Calculated properties

- NiBe3 [Fm-3m]: r2SCAN V/N 8.3 Å³ per atom